Computed values

When rhombohedral SnRh4Hf2Mg (No. 166) is calculated with DFT (r2SCAN), the states at the Fermi level is 0.63 per eV per atom.
We ran r2SCAN+rVV10 shifted to the HSE06 gap on monoclinic NpTlLiBr5 (No. 15) and found that its refractive index at 589 nm (along c) is 1.83, its refractive index at 589 nm (along b) is 1.89 and its refractive index at 589 nm (perpendicular to the bc plane) is 1.89.
When orthorhombic Ga3Au2Mg8 (No. 65) is calculated with DFT (r2SCAN), the states at the Fermi level per eV per atom of its element (Au 5d) is 0.027, the states at the Fermi level per eV per atom of its element (Ga 4s) is 0.077 and the states at the Fermi level per eV per atom of its element (Ga 4p) is 0.63.
When Ni4PdPt5 (Pmmm) is calculated with DFT (r2SCAN), the mean Bader charge (Ni) is 0.45 e, the mean Bader charge (Pd) is 0.08 e and the mean Bader charge (Pt) is -0.38 e.
We ran DFT (r2SCAN) on monoclinic Zn2Cu2Ir (No. 15) and found that its computed band gap with spin-orbit coupling is 0.00 eV.
We ran DFT (r2SCAN) on orthorhombic Rh2CoW (No. 38) and found that its mean Bader charge (W) is 0.99 e, its mean Bader charge (Co) is 0.06 e and its mean Bader charge (Rh) is -0.52 e.
We ran DFT (r2SCAN) on monoclinic Pb3I2O6Cl4 (No. 15) and found that its volume is 20 Å³ per atom.
When monoclinic Nb2Ti2Cu3O12 (No. 12) is calculated with DFT (r2SCAN), the magnetic moment is 0.0 μB per atom.
We ran r2SCAN+rVV10 on monoclinic C3H4BrCdN3S (No. 14) and found that its energy above hull is 236 meV/atom, its cohesive energy is 4.23 eV/atom and its density is 2.89 g/cm³.
We ran DFT (r2SCAN) on orthorhombic ScY3 (No. 25) and found that its formation energy is 0.0 eV per atom.
We ran r2SCAN+rVV10 on monoclinic C13H14BrNO4 (No. 5) and found that its nearest neighbours (C–H) is 1.08 Å, its nearest neighbours (C–O) is 1.21 Å, its nearest neighbours (O–N) is 1.22 Å, its nearest neighbours (C–C) is 1.39 Å and its nearest neighbours (C–Br) is 1.90 Å.
We ran r2SCAN+U on monoclinic Ba2VO9P2 (No. 15) and found that its effective density of valence states at 300 K is 1.1e+21 per cm³, its distance to the next valence band of its spin is 0.00 eV and its distance to the valence top of the other spin is 1.33 eV.